formula, symmetry, case, method, remark, result
Li2AgPSe4, I-42m, -, EV93, -, ε_∞ (isotropic average) 5.868; mean long-wavelength refractive index 2.422
CaMnSi2O6, R-3, "-3% uniaxial strain along [11-20], other dimensions held", r2SCAN, doubtful: two programs disagree under PBEsol, strain energy E_s 7.173 meV atom⁻¹
AlInWO6, P312, -1% biaxial strain in the (10-10) plane, r2SCAN, -, static dielectric constant κ 26.3
CaPtBi2, P-6m2, -, PBEsol, -, crystal density 9.708 g/cm³; avg. NN distance r_NN 2.943 Å; mean Ca–neighbor distance (6 nearest neighbors) 3.297 Å; mean Pt–neighbor distance (6 nearest neighbors) 2.824 Å
KNaCdSe2, I-4m2, -, r2SCAN+D3(BJ), -, average electron effective mass 0.20 mₑ
BeMg2ZnSeTe3, Amm2, -, PET-MAD-S 1.6 (machine-learned potential), -, G_H 20.86 GPa; Young's modulus (Voigt–Reuss–Hill average) 54.21 GPa; Poisson's ratio (Hill) 0.299; longitudinal sound speed in the polycrystalline material 4.080 km s⁻¹; transverse sound velocity v_t of the polycrystalline aggregate 2.184 km s⁻¹; θ_D^el 239.8 K
Tl2BaCd2O4, C2/m, -, DD-RSH-CAM, -, calculated energy gap 2.38 eV
Ti2AuNiAl2, P-6m2, -, LAK, doubtful: it includes the strain energy of another functional's geometry, ΔE_f -0.42 eV per atom